Formula & Space group & System & Functional & Result \\
\hline
AlCuAgPt & Pmmm & +1.6% biaxial strain in the (001) plane, other dimensions held & SCAN & near-Fermi-level density of states (DOS, window half-width ≈ 0.2 eV) 0.343 states/eV per atom; average electron speed at the Fermi level 7.714 10⁵ m/s \\
SnPt$_{5}$Sb & P4/mmm & - & rSCAN & near-Fermi-level density of states (DOS, window half-width ≈ 0.2 eV) 0.403 states/eV per atom \\
WFe2Zn & P4/mmm & - & DFT (PBEsol) & near-Fermi-level density of states (DOS, window half-width ≈ 0.2 eV) 0.953 states/eV per atom; average electron speed at the Fermi level 3.011 10⁵ m/s; spin polarization around the Fermi energy -47.36 %; largest atomic spin magnetic moment 1.392 Bohr magnetons \\
dipotassium disulfide & P6$_{3}$/mmc & started as wurtzite & DFT (r2SCAN) & near-Fermi-level density of states (DOS, window half-width ≈ 0.2 eV) 3.362 states/eV per atom; average electron speed at the Fermi level 0.696 10⁵ m/s; total energy with respect to the P$\bar{6}$2m structure 805.0 meV atom⁻¹ \\
Nb$_{2}$PtSe$_{6}$ & C2/m & at 3 GPa & DFT-LDA & near-Fermi-level density of states (DOS, window half-width ≈ 0.2 eV) 0.206 states/eV per atom \\
GaTi$_{2}$C MAX phase & - & -2.4% uniaxial strain along [0001] & MS-PBEl & near-Fermi-level density of states (DOS, window half-width ≈ 0.2 eV) 0.338 states/eV per atom; strain energy 6.130 meV atom⁻¹; uniaxial stress (tension positive) -6.583 GPa \\
Al$_{5}$Ni$_{4}$Ti & P4/mmm & -1% biaxial strain in the (001) plane & HSE12 & near-Fermi-level density of states (DOS, window half-width ≈ 0.2 eV) 0.248 states/eV per atom \\
Ti2Ir2In & P4/mbm & - & vdW-DF-cx & near-Fermi-level density of states (DOS, window half-width ≈ 0.2 eV) 0.681 states/eV per atom \\